Simulation summary

Q: What does r²SCAN+rVV10 give for rhombohedral LaBN2 (space group R-3m)?
A: The density is 4.43 g cm⁻³ and the E_coh per atom is 6.53 eV per atom.

Task: estimate the DFT-PBE result for Nb5As4 (space group I4/m).
Answer: density 7.44 g cm⁻³, energy above the lowest-energy combination of other phases 14 meV/atom, E_coh per atom 5.83 eV per atom and N(EF) 0.38 per eV per atom

Task: estimate the DFT-r2SCAN result for orthorhombic BaCaYAlPo5 (space group Cmc2_1).
Answer: density 6.77 g cm⁻³, energy above the lowest-energy combination of other phases 37 meV/atom and E_coh per atom 3.77 eV per atom

Q: What does DFT-r2SCAN give for tetragonal AcRu4B4 (space group P4_2/n)?
A: The density is 9.58 g cm⁻³, the energy above the lowest-energy combination of other phases is 24 meV/atom, the E_coh per atom is 6.41 eV per atom and the N(EF) is 0.65 per eV per atom.

Q: What does DFT-PBE give for rock salt LuS (space group Fm-3m)?
A: The density is 8.81 g cm⁻³, the energy above the lowest-energy combination of other phases is -99 meV/atom, the E_coh per atom is 5.43 eV per atom and the N(EF) is 0.43 per eV per atom.

Q: What does r²SCAN+rVV10 give for orthorhombic KH4F5 (space group Cmcm)?
A: The density is 1.86 g cm⁻³ and the E_coh per atom is 3.47 eV per atom.
In the lab, KH4F5 (scheelite type, I41/a) shows a density of 1.7 g/cm³ (single crystal, X-ray density, single-crystal X-ray diffraction).

Q: What does DFT-r2SCAN give for hexagonal BaPd5 (space group P6/mmm)?
A: The density is 9.58 g cm⁻³, the energy above the lowest-energy combination of other phases is -15 meV/atom, the E_coh per atom is 4.12 eV per atom and the N(EF) is 0.91 per eV per atom.
In experiments on it, the density is 9.66 g/cm³ (CaCu5 type, X-ray density, X-ray powder diffraction).

Task: estimate the r²SCAN+rVV10 result for orthorhombic AgHgSeBr (space group Pmma).
Answer: density 7.08 g cm⁻³, energy above the lowest-energy combination of other phases 12 meV/atom and E_coh per atom 2.37 eV per atom

Task: estimate the r²SCAN+rVV10 result for trigonal Hg2CdCl6 (space group P-31m).
Answer: density 5.33 g cm⁻³, energy above the lowest-energy combination of other phases 20 meV/atom and E_coh per atom 2.21 eV per atom

Q: What does DFT-r2SCAN give for tetragonal BaHfCo4P4 (space group P4/mmm)?
A: The density is 7.43 g cm⁻³, the energy above the lowest-energy combination of other phases is 40 meV/atom, the E_coh per atom is 4.92 eV per atom and the N(EF) is 0.36 per eV per atom.

Q: What does DFT-r2SCAN give for La3Ge2N6 (space group I4/mmm)?
A: The density is 6.95 g cm⁻³, the energy above the lowest-energy combination of other phases is 171 meV/atom, the E_coh per atom is 5.23 eV per atom and the N(EF) is 0.23 per eV per atom.

Task: estimate the DFT-r2SCAN result for hexagonal NiRhGe (space group P-62m).
Answer: density 10.07 g cm⁻³, energy above the lowest-energy combination of other phases 33 meV/atom, E_coh per atom 5.03 eV per atom and N(EF) 0.50 per eV per atom

Task: estimate the r²SCAN+rVV10 result for tetragonal TiO(SeO4) (space group P4/n).
Answer: density 4.20 g cm⁻³, energy above the lowest-energy combination of other phases 49 meV/atom and E_coh per atom 4.89 eV per atom

Task: estimate the DFT-r2SCAN result for orthorhombic TiW2B4 (space group Immm).
Answer: density 11.40 g cm⁻³, energy above the lowest-energy combination of other phases 8 meV/atom, E_coh per atom 7.17 eV per atom and N(EF) 0.28 per eV per atom

Task: estimate the DFT-r2SCAN result for orthorhombic Hf8Cu16Si16H (space group Pmm2) (NSP calculation).
Answer: density 8.52 g cm⁻³, E_coh per atom 4.99 eV per atom and N(EF) 0.243 per eV per atom

Task: estimate the DFT-r2SCAN result for orthorhombic CoNiP (space group Pnma).
Answer: density 7.75 g cm⁻³, energy above the lowest-energy combination of other phases -20 meV/atom, E_coh per atom 4.76 eV per atom and N(EF) 0.25 per eV per atom

Q: What does DFT-PBE give for full-Heusler Ru2VSi?
A: The density is 8.94 g cm⁻³, the energy above the lowest-energy combination of other phases is -111 meV/atom, the E_coh per atom is 6.42 eV per atom and the N(EF) is 0.59 per eV per atom.

Q: What does DFT-r2SCAN give for tetragonal SnO (space group I4_1/a)?
A: The density is 5.50 g cm⁻³, the energy above the lowest-energy combination of other phases is 51 meV/atom and the E_coh per atom is 4.40 eV per atom.
Experiment gives SnO (P4/nmm) a cohesive energy of 837.1 kJ/mol (atomisation enthalpy at 298 K). Experiment gives SnO (tP4, P4/nmm) a density of 6.45 g/cm³.

Q: What does r²SCAN+rVV10 give for orthorhombic Er2Se2S (space group Immm)?
A: The density is 6.58 g cm⁻³ and the energy above the lowest-energy combination of other phases is 28 meV/atom.

Q: What does DFT-r2SCAN give for tetragonal Pt2CuGa (space group P4/mmm)?
A: The density is 15.56 g cm⁻³, the E_coh per atom is 5.04 eV per atom and the N(EF) is 0.19 per eV per atom.

Task: estimate the r²SCAN+rVV10 result for cubic KI (space group Pm-3m).
Answer: density 3.62 g cm⁻³, energy above the lowest-energy combination of other phases 41 meV/atom and E_coh per atom 2.84 eV per atom
When KI (Fm-3m) is measured, the cohesive energy is 2.7 eV per atom. When KI (cubic, Fm-3m) is measured, the density is 3.13 g/cm³ (specific gravity).

Q: What does DFT-PBE give for hexagonal BaYGa4 (space group P6/mmm)?
A: The density is 5.60 g cm⁻³, the energy above the lowest-energy combination of other phases is 11 meV/atom, the E_coh per atom is 3.33 eV per atom and the N(EF) is 0.51 per eV per atom.

Task: estimate the r²SCAN+rVV10 result for orthorhombic BaSiH2 (space group Pnma).
Answer: density 3.87 g cm⁻³, energy above the lowest-energy combination of other phases 22 meV/atom, E_coh per atom 3.40 eV per atom and N(EF) 0.05 per eV per atom

Q: What does r²SCAN+rVV10 give for rhombohedral SnAs2O7 (space group R-3)?
A: The density is 4.19 g cm⁻³, the energy above the lowest-energy combination of other phases is 28 meV/atom and the E_coh per atom is 4.43 eV per atom.

Q: What does r²SCAN+rVV10 give for tetragonal LiZn4Po5 (space group I-4)?
A: The density is 7.04 g cm⁻³, the energy above the lowest-energy combination of other phases is 69 meV/atom, the E_coh per atom is 2.35 eV per atom and the N(EF) is 0.37 per eV per atom.

Task: estimate the r²SCAN+rVV10 result for alpha-PbSnF4 (space group P4/nmm).
Answer: density 7.12 g cm⁻³, energy above the lowest-energy combination of other phases -6 meV/atom and E_coh per atom 4.21 eV per atom
In the lab, it shows a density of 6.57 g/cm³ (tetragonal, X-ray density).

Task: estimate the DFT-r2SCAN result for cubic ScIrSb (space group F-43m).
Answer: density 9.49 g cm⁻³, energy above the lowest-energy combination of other phases -81 meV/atom, E_coh per atom 5.54 eV per atom and N(EF) 0.82 per eV per atom

Q: What does r²SCAN+rVV10 give for rhombohedral AgGeCl3 (space group R3)?
A: The density is 3.03 g cm⁻³, the energy above the lowest-energy combination of other phases is 81 meV/atom and the E_coh per atom is 3.02 eV per atom.

Q: What does DFT-r2SCAN give for melilite-type La2Be2GeO7?
A: The density is 5.45 g cm⁻³, the energy above the lowest-energy combination of other phases is -21 meV/atom and the E_coh per atom is 6.37 eV per atom.

Task: estimate the DFT-r2SCAN result for Fe2P-type Pd2Si.
Answer: density 9.45 g cm⁻³, energy above the lowest-energy combination of other phases -102 meV/atom, E_coh per atom 4.97 eV per atom and N(EF) 0.19 per eV per atom
Experimentally, it has a density of 9.59 g/cm³.

Task: estimate the r²SCAN+rVV10 result for Li3TcO5 (space group P-1).
Answer: density 3.94 g cm⁻³, energy above the lowest-energy combination of other phases 29 meV/atom and E_coh per atom 4.78 eV per atom

Q: What does r²SCAN+rVV10 give for rhombohedral NaLaTe2 (space group R-3m)?
A: The density is 5.05 g cm⁻³, the energy above the lowest-energy combination of other phases is -40 meV/atom and the E_coh per atom is 4.23 eV per atom.